PBEsol on HSE06 geometries run on c-Si, Ga_Si–Fe_i center, charge +1, spin 2, about Cs symmetry, nucleus: Si with 4 Si at 2.36 to 2.42 Å and 1 Fe at 2.72 Å, 2.72 Å from the atom with the most spin finished: spin density integrated over the atom's Voronoi cell = 0.033 electrons